Computed values

[HSE06 ΔSCF on r2SCAN+rVV10 geometries] hydroxylated α-Al2O3(0001) substrate with 5.1 × 10¹⁴ terminal and 5.1 × 10¹⁴ bridging OH groups per cm², Si atom (in SiH3; bonded to 3 H, and to O of the surface) of the adsorbed product of the step O-H* + SiH3(NiPr2) → O-SiH3* + HNiPr2, adsorbed at an areal density of 0.73/nm² (remark: its lab check passed, but had no case like this; the product may have lower forms): Si 2p3/2 core-level binding energy (CLBE, from the surface's pre-adsorption vacuum level, aligned to one measured peak) = 106.59 eV